Simulation summary

Formula & Symmetry & System & Functional & Remark & DOS within ~0.4 eV of EF [states/eV per atom] \\
\hline
bismuth ruthenium oxide (BiRuO3) & R3c & Ge_Bi defect, substituted fraction x = 1/6 & DFT (PBE) & - & 0.652 \\
ZrTiAs2 & P-6m2 & Si substituting for As (next to 6 Zr), 1 in 16 & DFT (PBEsol) & - & 0.432 \\
Pb3CdSn2Te3Se3 & Amm2 & - & DFT (PBEsol) & - & 0.111 \\
Ta-Nb-Al compound TaNbAl6 & C2/m & Ge_Al defect (next to 8 Al, 2 Nb and 2 Ta), 8.33% Ge-doped & DFT (PBE) & - & 0.270 \\
TaSi3C4 & P3m1 & neutral Ta vacancy, 32-atom cell & AM05 & doubtful & 0.160 \\
IrRh2Sn & I4/mmm & Ag substituting for Ir, 1 in 8 & DFT (PBE) & - & 0.835 \\
Ge3C & P3m1 & V_Ge (q = 0) defect (site 2 of 6), 32 atoms per supercell & DFT (PBEsol) & - & 0.192 \\
BiInSb2Te6 & Imm2 & V_Te (q = 0) defect (site 6 of 6), 30 atoms per supercell & SCAN & - & 0.400 \\